DFT results

the product complex of the gas-phase protolysis Ru(C2H5)Cp(CO)2 + CH3CH2OH → Ru(CH3CH2O)(C2H5)(CO)2 + CpH (singlet) was studied in ωB97X-D3(BJ), where its r(H–C) for the bond made in the reaction equals 1.10 Å and its Mayer bond order of the H–C bond formed in the reaction equals 0.92. the gas-phase protolysis Rh(CH2CHCHCH2)Cp + CH3OH → Rh(CH2CHCHCH2)(CH3O) + CpH was studied in ωB97X-D3(BJ), where its length of the new hydrogen–carbon bond in the second reaction product equals 1.11 Å and its Mayer bond order between the newly bonded H and C atoms in the second product equals 0.92. Within ωB97X-D3(BJ), the reactant complex of the gas-phase protolysis Al(CH3CH(CH3)O)(CH3O)(CH3) + CH3OH → Al(CH3CH(CH3)O)(CH3O)2 + CH4 (singlet) is found to have a r(H–C) for the bond made in the reaction of 3.69 Å and a Mayer bond order of the H–C bond formed in the reaction of 0.00. the product complex of the gas-phase protolysis Ir(EtCp)(CO)2 + HI → IrI(CO)2 + EtCpH (singlet; EtCpH: 1-ethylcyclopentadiene) was studied in ωB97X-D3(BJ), where its r(H–C) for the bond made in the reaction equals 1.10 Å and its Mayer bond order of the H–C bond formed in the reaction equals 0.95.